Simulation summary

## Bi2FeRuO6 (space group R3, No. 146), superlattice with 1/1 periodicity
MACE-MPA-0 (machine-learned potential) results
shear modulus (Hill average): 37.78 GPa
Young's modulus (Hill average): 97.58 GPa
highest zone-centre vibration of the computed cell: 392.6 cm⁻¹
Poisson's ratio (Hill average): 0.292
longitudinal speed of sound in a polycrystal: 3.871 km/s
transverse speed of sound in a polycrystal: 2.100 km/s

## Lu2PBi (space group R-3m, No. 166)
DFT (PBE) results
volume: 25.3 Å³ per atom

## In4N2SbAs (space group Pmm2), 1 + 1 superlattice
DFT (PBEsol) results
density: 6.374 g/cm³
mean distance to the nearest neighbour: 2.335 Å
lattice constant a: 3.712 Å
lattice constant b: 8.131 Å
lattice constant c: 5.904 Å
mean distance from Sb to its 4 nearest neighbours: 2.824 Å

## Ba2TiSnO6 (space group P4/mmm, No. 123)
HSE06 hybrid DFT results
calculated band gap: 3.30 eV

## PbI2 (lead diiodide), sheet, bilayer, 180° twist, I above subsurface I
r²SCAN+D3(BJ) results
electron affinity: 3.66 eV

## Ti2TaVMo2 (space group Pmma, No. 51), superlattice with 2/2 periodicity
PET-OMAD-S (machine-learned potential) results
bulk modulus: 171 GPa

## ordered W0.5Mo0.5SeS (space group P3m1, No. 156), superlattice with 4/4 periodicity
SevenNet-0+D3(BJ) (machine-learned potential) results
formation energy: -0.85 eV per atom

## ZrS2 (zirconium(IV) sulfide), sheet
PET-MAD-S 1.6+D3(BJ) (machine-learned potential) results
formation energy: -1.81 eV per atom

## ordered In0.5Ga0.5S, sheet
r²SCAN+D3(BJ) results
lattice constant a: 3.711 Å
mean distance to the nearest neighbour: 2.429 Å
height between the outermost atoms: 4.900 Å

## ordered Hg0.5Zn0.5S (space group R3m, No. 160)
PBEsol+D3 results
formation energy: -0.52 eV per atom

## tungsten aluminium boride MAB phase
DFT (PBE) results
formation energy: -0.30 eV per atom

## CoCuAs4 (space group P-1)
DFT (PBEsol) results
calculated band gap: 0.00 eV

## ScVAl2Sb2 (space group F222, No. 22)
DFT-LDA results
density of states within about 0.4 eV of the Fermi level: 0.595 states/eV per atom

## TiVGe2 (space group Immm, No. 71)
r2SCAN meta-GGA results
volume: 15.1 Å³ per atom

## MnFeW2Si4 (space group Pmc2_1, No. 26), superlattice with 2/2 periodicity
RPBE results
magnetic moment: 0.24 μB per atom

## chalcopyrite AgGaSe2 (space group I-42d)
DFT (PBEsol) results
formation energy: -0.41 eV per atom
experimental value: formation enthalpy -239.4 kJ/mol (298 K, EMF)